At the the Boltzmann equation for a metal (on r²SCAN's electron-phonon coupling, with PBEsol's spin-orbit correction) level, ReSc3O in #12 shows an electron mean free path λ at 300 K (r2SCAN, with any SOC correction) of 2.9 nm, a phonon-limited electrical resistivity at 300 K (r2SCAN, including any spin-orbit correction) of 90.28 μΩ·cm, a ρ(300 K) for 8 nm × 8 nm wire (r2SCAN, SOC-corrected where applicable) of 92.0 μΩ·cm, a Drude relaxation time at 300 K (r2SCAN, with any spin-orbit correction) of 9.2 fs, a ρ_max/ρ_min over crystal directions of 1.71 and a phonon-limited electrical resistivity at 300 K in the lowest-resistivity direction of 77.48 μΩ·cm.

At the phonons alone in r²SCAN, at 300 K level, CrB-type nickel monoboride shows an electron mean free path λ at 300 K (r2SCAN, with any SOC correction) of 12.2 nm and a phonon-limited electrical resistivity at 300 K (r2SCAN, including any spin-orbit correction) of 9.63 μΩ·cm.

According to phonons alone in r²SCAN, at 300 K, Zn3Ni2Zr in #191 has an electron mean free path λ at 300 K (r2SCAN, with any SOC correction) of 4.7 nm and a resistivity due to electron-phonon scattering at 300 K of 30.29 μΩ·cm.

According to phonons alone in r²SCAN, at 300 K, Sc2AsSe in #194 has an electron mean free path λ at 300 K (r2SCAN, with any SOC correction) of 6.7 nm and a phonon-limited electrical resistivity at 300 K (r2SCAN, including any spin-orbit correction) of 26.53 μΩ·cm.